Calculated properties

Hg3Zn4S7 (I-4m2)
functional: DFT-r2SCAN
lattice constant a: 3.939 Å
lattice constant c: 39.91 Å

La4GeSb, (001) film, about 9 Å thick (on the ordered crystal's own axes)
functional: DFT (LDA)
density of states within about 0.2 eV of the Fermi level: 1.339 states/eV per atom

In₃Pd₂ (P3̄m1, No. 164), Cu_In defect (11-fold site), substitution level 1/18
functional: DFT-r2SCAN
remark: doubtful
substitution energy: 0.97 eV

Nb₂VAlO₈ (Cm, No. 8)
functional: mBJ
largest spin moment on one atom: 1.746 μB

NiCo₃Fe₄ (R3̄m, No. 166)
functional: DFT-r2SCAN
density of states within about 0.4 eV of the Fermi level: 0.719 states/eV per atom
spin polarisation near the Fermi level: -63.91 %
largest spin moment on one atom: 3.112 μB

VMg₂I₆ (P3̄1m, No. 162), Fᵢ⁰ defect, relative to the pure elements, supercell of 27 atoms
functional: DFT-r2SCAN
remark: doubtful: it includes the strain energy of another functional's geometry
formation energy: -2.04 eV

Mn₂CrSrF₈ (Cmmm, No. 65)
functional: DFT-r2SCAN
remark: not the ground state
formation energy: -3.12 eV per atom

LaPdAuGe2, (100) film, about 9 Å thick (on the ordered crystal's own axes), with Cd for the outermost Au
functional: DFT-HSE06
calculated band gap: 0.00 eV

Cu₂Ag₃ (P4/nmm, No. 129), (101) face, film thickness 11.2 Å
functional: HSE12
density of states within about 0.2 eV of the Fermi level: 0.234 states/eV per atom

NiAg₂Sr₂O₂Se₂ (I4/mmm, No. 139)
functional: DFT-HSE06
remark: doubtful: it includes the strain energy of another functional's geometry
formation energy: -1.49 eV per atom

Y2RuNiGa4 (Amm2), neutral Ru-on-Ni antisite, 32-atom cell
functional: DFT-PBEsol
density of states within about 0.4 eV of the Fermi level: 0.641 states/eV per atom

Sn₇GaSi₆Ge₁₀ (P1, No. 1), dopant pair: middle
functional: SOGGA
remark: doubtful: it includes the strain energy of another functional's geometry
interaction energy of the pair (negative for attraction): 0.137 eV